Simulation summary

Calculations on the band of the bend of OH bonded to Si (mixed with the Si-O stretch of OH bonded to Si; motion of the slab's own bonds; the 5th highest in wavenumber of 6 such; one mode per cell) at the reacting site before the step Si-O-H* + HfCl4 → Si-O-HfCl3* + HCl (earlier: SiCl4 binds at O-H and loses Cl as HCl, then H2O replaces the grafted group's Cl with OH, releasing HCl (three times)) on α-cristobalite SiO2(101) surface with 4.9 single silanol groups per nm² (1.6 nm² cell) with r2SCAN+rVV10 (remark: such values missed their lab check in r2SCAN+rVV10) yield a harmonic wavenumber of 960 cm-1. With r2SCAN+rVV10, we obtain for the band of the bend of IrH bonded to 9 Ir (the lower in wavenumber of 2 such; one mode per cell) at the reacting site after the step Pt(MeCp)Me3 → C9H15Pt* + H* (Pt(MeCp)Me3 dissociates at a C-H bond of the ring's methyl) on adsorbate-free Ir(111) (1.0 nm² cell) (remark: such values missed their lab check in r2SCAN+rVV10; the product may have lower forms) a harmonic wavenumber of 403 cm-1 and a harmonic wavenumber with D in place of H of 286 cm-1. Calculations on the band of the scissor of NH2 bonded to Si (3 modes per cell) at the reacting site before the step N-H* + Mo(NtBu)2(NMe2)2 → N-Mo(NtBu)2(NMe2)* + HNMe2 on (0001) face of beta-Si3N4 carrying 6.0 NH2 sites and 6.0 NH sites per nm² (1.5 nm² cell) with r2SCAN+rVV10 (remark: such values missed their lab check in r2SCAN+rVV10) yield a harmonic wavenumber (intensity-weighted mean) of 1530 cm-1 and a harmonic wavenumber with D in place of H of 1147 cm-1. With GGA-PBEsol, we obtain for the band of the bend of OH bonded to two Hf (the 3rd highest in wavenumber of 5 such; one mode per cell) at the reacting site before the step O-H* + MoO2Cl2 → O-MoO2Cl* + HCl on a-HfO2 terminated by OH at an areal density of 6.7 nm⁻² (1.2 nm² cell) (remark: such values missed their lab check in r2SCAN+rVV10; one small patch, and a learned potential made the glass) a harmonic wavenumber of 726 cm-1. With rev-vdW-DF2, we obtain for the band of the umbrella of GeH3 bonded to Ge (one mode per cell) at the reacting site after the step Ge2H6(g) → Ge2H5* + H* (at the two atoms of one dimer (bare Ge and bare Ge)) on otherwise H-passivated Si(001)-(2×1) surface (2.4 nm² cell) (remark: the product may have lower forms) a harmonic wavenumber of 758 cm-1.